Simulation summary

[PBE0-D3(BJ)/SMD//B3LYP-D4] attack of H3PO4(aq) that breaks the Si–N bond of Si(NHSiH3)2(NH2)-NH2 (a cluster representing silicon nitride), 3 added explicit waters, c(etchant) = 1 mol/L, along the associative path (remark: this method missed its lab check): ΔG of the first intermediate (adduct) vs. separated reactants at 25 °C = -38.6 kJ/mol, Gibbs free energy of TS2 (2 H transfers) relative to the separated reactants at 25 °C = -37.7 kJ/mol, Gibbs free energy of the second intermediate (adduct) relative to the separated reactants at 25 °C = -54.3 kJ/mol, G_rel of the 3rd TS (Si-N bond-breaking step, T = 25 °C, zero at isolated reactants) = -35.5 kJ/mol